Q: What does r2SCAN meta-GGA give for the (100) surface of Cu2InAlTe4 [I-42m] (6.1 Å film)?
A: The surface formation energy is 0.5 J m-2.

Task: estimate the DFT (PBEsol) result for a (100) slab of Ba2PbF6 [Immm, no. 71] (thickness t = 6.4 Å).
Answer: surface formation energy 0.4 J m-2

Q: What does MACE-MPA-0 (machine-learned potential) give for a (100) slab of Cu2In2Sb [C2/m, no. 12] (thickness t = 12.9 Å)?
A: The surface formation energy is 0.4 J m-2.

Task: estimate the r2SCAN+rVV10 result for a (11-20) slab of CsPbTlBr6 [P312, no. 149] (thickness t = 15.1 Å) (remark: doubtful: it includes the strain energy of another functional's geometry).
Answer: surface formation energy 0.1 J m-2

Q: What does r2SCAN meta-GGA give for the (11-20) surface of CaY2Te3 [P-3m1] (6.5 Å film)?
A: The surface formation energy is 0.7 J m-2.

Task: estimate the DFT (PBEsol) result for the (100) surface of WMo2O6 [P42/mnm] (9.8 Å film).
Answer: surface formation energy 1.5 J m-2

Task: estimate the r2SCAN meta-GGA result for a (001) slab of SnO2 [Fd-3m, no. 227] (thickness t = 8.9 Å).
Answer: surface formation energy 1.0 J m-2

Task: estimate the MACE-MPA-0 (machine-learned potential) result for a (10-10) slab of Ti6In2O [P-3m1, no. 164] (thickness t = 5.1 Å).
Answer: surface formation energy 1.4 J m-2

Task: estimate the MACE-MPA-0 (machine-learned potential) result for the (100) surface of Sr4Sb2O [I4mm] (7.4 Å film) (remark: doubtful).
Answer: surface formation energy 0.7 J m-2

Task: estimate the HISS result for the (101) surface of Sc3Pt2In [P4/mmm] (9.4 Å film) (remark: doubtful: it includes the strain energy of another functional's geometry).
Answer: surface formation energy 1.6 J m-2

Task: estimate the SevenNet-0 (machine-learned potential) result for a (11-20) slab of Zr2TaC2N [P3m1, no. 156] (thickness t = 8.1 Å).
Answer: surface formation energy 2.4 J m-2

Task: estimate the r2SCAN+SOC result for a (11-20) slab of Y2PTe [P63/mmc, no. 194] (thickness t = 4.1 Å) (remark: doubtful: it includes the strain energy of another functional's geometry).
Answer: surface formation energy 1.0 J m-2

Task: estimate the HSE06 hybrid DFT result for a (11-20) slab of SrTiF6 [R-3m, no. 166] (thickness t = 3.6 Å).
Answer: surface formation energy 0.2 J m-2

Q: What does r2SCAN meta-GGA give for a (101) slab of PtAuSn4 [P4/mmm, no. 123] (thickness t = 15.2 Å)?
A: The surface formation energy is 0.5 J m-2.

Task: estimate the r2SCAN+SOC result for a (100) slab of YTaAl [P4/nmm, no. 129] (thickness t = 4.1 Å) (remark: doubtful: it includes the strain energy of another functional's geometry).
Answer: surface formation energy 1.6 J m-2

Q: What does HSE06 hybrid DFT give for a (10-10) slab of Hf6VAs2 [P-62m, no. 189] (thickness t = 12.7 Å) (remark: doubtful: it includes the strain energy of another functional's geometry)?
A: The surface formation energy is 1.4 J m-2.